crystal & symmetry & system & functional & remark & mean electron effective mass [electron masses] \\
\hline
hydrogen bromide phase III & Cmc21, no. 36 & biaxial ε_∥ = -1.2%, (001) plane & r2SCAN meta-GGA & - & 0.38 \\
C4H9NO4Se & Pc & - & r2SCAN+D3(BJ) & - & 2.62 \\
PdBaS2 & Cmcm, no. 63 & biaxial ε_∥ = -2%, (001) plane & DFT-LDA & doubtful & 0.57 \\
C5FeO5 & C2/c, no. 15 & biaxial ε_∥ = -1.2%, (100) plane & rVV10 & - & 4.50 \\
CdZnSnO4 & Pmma & -1% uniaxial strain along [001] & r2SCAN meta-GGA & - & 0.20 \\
PbBeZn2Se4 & P3m1 & - & DFT-LDA & - & 0.86 \\
Ag3NbS3Te & R3m & - & TASK & - & 1.64 \\
lead(II) oxalate (PbC2O4) & C2/c, no. 15 & - & vdW-DF2 & - & 2.69 \\